| formula | case | method | remark | segregation energy, E_seg, with the solute at an interstitial site in bulk NiAl as reference (negative for attraction) [eV] |
|---|---|---|---|---|
| interstitial B atom at the Σ9 (221)[1-10] symmetric tilt boundary of CsCl-structured NiAl | most stable interstitial site, one solute atom per 0.74 nm² | r2SCAN | not checked against measurements | -1.97 |